Computed values

r2SCAN+rVV10 gives a gain peak (mostly the twist of CH2 bonded to C and O) in the infrared difference spectrum (after less before, reacting groups only, field normal to the surface, 20 cm-1 line width) of the step O-HfCl3* + glycol → O-HfCl2(OCH2CH2OH)* + HCl (earlier: HfCl4 binds at O-H and loses Cl as HCl) on Q³ α-cristobalite SiO2(101) surface (4.9 SiOH nm⁻²) (computational cell 1.6 nm² in area) (remark: such values missed their lab check in r2SCAN+rVV10; the product may have lower forms) a vibrational frequency in the harmonic approximation of 1296 1/cm.